GGA-PBEsol run on YNi₂Si₂ (I4/mmm, No. 139), (100) surface plane, slab thickness = 7.9 Å finished: average nearest-neighbour interatomic distance = 2.370 angstrom, height difference between the highest and lowest nuclei in the film = 6.166 angstrom, smallest interatomic separation = 2.206 angstrom
revPBE run on Ga₃AsSb₂ (P3m1, No. 156), (11-20) surface plane, slab thickness = 8.6 Å (remark: doubtful: it includes the strain energy of another functional's geometry) finished: E_surf = 0.4 J/m^2
GGA-PBEsol run on InGaAl2S6 (R3) finished: computed bandgap energy = 1.6 eV
PET-MAD-S 1.6 (machine-learned potential) run on W₃Al (Immm, No. 71) finished: enthalpy of formation = 0.0 eV atom⁻¹
HSE run on Si₇Ge (P-43m, No. 215), As_{Ge}, site fraction 1/4 (remark: doubtful) finished: total spin moment per cell = 0.248 μ_B, largest atomic spin magnetic moment = 0.001 μ_B
GGA-PBE run on In₆As₂PSb₃ (P31m, No. 157) (remark: doubtful: the k-mesh, or the interpolation on it, may be too coarse) finished: modulus of rigidity (Hill average) = 20.02 GPa, E_Hill = 51.88 GPa, Poisson's ratio (Hill) = 0.296, Vickers hardness HV from an empirical formula = 3.023 GPa, longitudinal sound speed in the polycrystalline material = 3.618 km/s, S-wave velocity of the polycrystalline material = 1.949 km/s
GGA-PBE run on Mn3Si (Fm-3m), (110) surface, 6.0 Å film finished: average nearest-neighbour interatomic distance = 2.416 angstrom, height difference between the highest and lowest nuclei in the film = 4.082 angstrom, smallest interatomic separation = 2.388 angstrom
GGA-PBEsol run on HfGeO₄ (Cmmm, No. 65), B_{Ge}, -0.8% biaxial strain in the (010) plane (indexed on the ordered cell), 1 in 4 finished: unit-cell parameter a = 6.448 angstrom, unit-cell edge length b = 6.743 angstrom, unit-cell parameter c = 3.019 angstrom, average distance from the impurity site to the 6 nearest atoms = 2.096 angstrom, ΔV/V (per-atom volumes) = 1.605 %
PET-MAD-S 1.6 (machine-learned potential) run on LaSeBr (Pnma, No. 62), (010) surface plane, slab thickness = 4.5 Å finished: E_surf = 0.2 J/m^2
GGA-PBEsol run on Mg₃ZnCd₂Te₆ (P31m, No. 157) finished: me* = 0.11 m_0
r²SCAN run on HfTiMo₂C₄ (C2/m, No. 12), (010) surface plane, slab thickness = 4.7 Å (remark: doubtful: it includes the strain energy of another functional's geometry) finished: E_surf = 3.2 J/m^2
PET-OMat-S (machine-learned potential) run on SbAs₃ (R3m, No. 160) finished: volume = 24 Å3/atom
GGA-PBE run on L10 MnGa finished: enthalpy of formation = -0.1 eV atom⁻¹
GGA-PBEsol run on Ni₃Zn₂Sn₂ (C2/m, No. 12) finished: DOS near EF (about ±0.2 eV) = 0.469 states/eV per atom
optB88-vdW run on arsenolamprite (As) (remark: doubtful: so small a gap may close between the k-points) finished: computed bandgap energy = 0.1 eV; vs lab value: band gap = 0.3 eV (black arsenic, direct, bulk)
GGA-PBEsol run on PtGeO₃ (Cc, No. 9), Ga_{Ge}, 25% Ga-doped finished: unit-cell parameter a = 3.955 angstrom, unit-cell edge length b = 12.14 angstrom, unit-cell parameter c = 5.183 angstrom, average distance from the impurity site to the 5 nearest atoms = 2.011 angstrom, ΔV/V (per-atom volumes) = -0.611 %